First-principles data

With HSE06 on r2SCAN geometries, we obtain for the nearest metal to an H on metal at interstitial H (charge -1) in non-crystalline In-Ga oxide of metal composition In:Ga = 1:5 (remark: such values missed their lab check; a learned potential made the glass; some sites include a lasting rearrangement of the glass; most sites probably have a lower form) a size of the quadrupole coupling C_Q of ⁷¹Ga (mean over the 4 sites where it's bonded to 5 O and 1 H) of 16.9 MHz.

With HSE06 on r2SCAN geometries, we obtain for a metal with a share of the trapped electrons at an O vacancy (charge 0) in low-density amorphous InGaZnO₄ (5.24 g/cm³) (remark: such values missed their lab check; a learned potential made the glass; some sites aren't minima in HSE06; some sites include a lasting rearrangement of the glass) a size of the quadrupole coupling C_Q of ⁷¹Ga (mean over 26 sites where that is Ga) of 21.3 MHz, a size of the quadrupole coupling C_Q of ⁷¹Ga (lowest of 26 sites where that is Ga) of 9.9 MHz, a size of the quadrupole coupling C_Q of ⁷¹Ga (highest of 26 sites where that is Ga) of 37.9 MHz and a scatter (1σ) of the size of the quadrupole coupling C_Q of ⁷¹Ga (over 26 sites where that is Ga) of 7.6 MHz.